Formula  Space group  Case  experiment  Functional  Remark  Result
ordered Ge0.75Sn0.25  P3m1, #156  -  -  DFT (LDA)  without LO-TO splitting  highest Γ-point phonon frequency 272 1/cm
In3P2As  Cm, #8  Cm ordering, 44% unlike pairs  -  HSE06@PBE  -  calculated VBM–CBM gap 0.89 eV
HfSiC2  R3m, #160  -  -  PET-OMAD-S (machine-learned potential)  -  elastic constant C44 21.80 GPa; Poisson's ratio (Voigt–Reuss–Hill average) 0.351; aggregate compressional wave velocity VP 5.697 km s⁻¹; S-wave velocity of the polycrystalline material 2.726 km s⁻¹; θD from elastic constants 387.9 K
Zr2MgN3Br  P4/mmm, #123  -  -  DFT (PBEsol)  without LO-TO splitting  highest Γ-point phonon frequency 665 1/cm
Tl2ZnPr4Eu  I4/mcm, #140  -  -  PBE+U  -  a-axis lattice constant 12.70 Å; unit-cell parameter c 6.212 Å
YScInN3  Cmmm  -  -  DFT (PBEsol)  -  calculated VBM–CBM gap 0.51 eV
Al4Ni3Pd  P4/mmm, #123  -  -  vdW-DF-C09  doubtful: it includes the strain energy of another functional's geometry  E_form -0.68 eV atom⁻¹
AlBN2  P3m1, #156  -  -  DFT (PBEsol)  doubtful: it includes the strain energy of another functional's geometry  E_form -0.49 eV atom⁻¹
CsCl-type TlBr  Pm-3m  -  band gap = 2.7 eV (CsCl type, approximate)  WC  -  calculated VBM–CBM gap 1.53 eV
rock-salt TiN  Fm-3m, #225  -  shear modulus = 192 GPa (cubic), Young's modulus = 450 GPa (298 K), C11 = 625 GPa (cubic), C12 = 165 GPa (cubic)  DFT (r2SCAN)  -  mean density of states in a window of roughly ±0.2 eV centred on EF 0.407 states/eV per atom; mean Fermi velocity ⟨vF⟩ 7.309 10⁵ m/s; G_VRH 197.8 GPa; polycrystalline Young's modulus (Hill) 485.1 GPa; elastic constant C11 611.1 GPa; elastic constant C12 136.7 GPa
Mo2TiReTe8  Pmm2, #25  -  -  DFT (r2SCAN)  -  mean density of states in a window of roughly ±0.4 eV centred on EF 0.484 states/eV per atom; spin polarization P close to the Fermi level 9.49 %; highest spin moment of any atom 0.485 Bohr magnetons
Ca3AsPO8  R3m, #160  -  -  LAK  -  conduction-band effective mass 0.50 m₀
WVGe4  Pmc2_1, #26  -  -  rSCAN  -  E_form -0.03 eV atom⁻¹
AlB3As4  Imm2  -  -  DFT (LDA)  -  mean atomic volume 19.3 Å³/atom
Nb2MgSr3O9  P-3m1, #164  -0.5% uniaxial deformation along [11-20]  -  WC  -  conduction-band effective mass 0.66 m₀
ScCsRb2F6  I4/m, #87  -  -  SevenNet-l3i5 (machine-learned potential)  -  mean atomic volume 21.6 Å³/atom